Calculated properties

GGA-PBEsol predicts that a (101)-oriented surface of rutile-type tungsten(IV) oxide (slab thickness = 4.7 Å) has a density of states within about 0.2 eV of the Fermi level of 0.348 states/eV per atom.